Ni-Cu compound Ni4Cu5 in I4/mmm, tetragonal, (101) slab, 9.5 Å film / r2SCAN meta-GGA / avg. NN distance rNN 2.412 Å / distance between the top and bottom atomic planes of the slab 8.349 Å / shortest nearest-neighbor distance 2.346 Å
scandium zirconium sulfide (ScZrS) in P4/nmm, tetragonal, (100) slab, 3.6 Å film / AM05 / calculated band gap Eg 0.0 eV
CoAuAgSn2 in P3m1, (11-20) surface, 6.5 Å film / HSE03 (remark: doubtful: the cells may differ in a second way, such as a distortion that only some of them made, so their differences needn't come from the stated change) / E_vac − EF 4.4 eV
Ag2BrCl3 in Pm, sheet, 5 layers / r²SCAN+D4 / D(E) averaged from about 0.2 eV below to about 0.2 eV above EF 0.797 states/eV per atom